With DFT-PBEsol, we obtain for Fe2OTe in R-3m, rhombohedral (remark: not the ground state) an E_f of -0.20 eV/atom.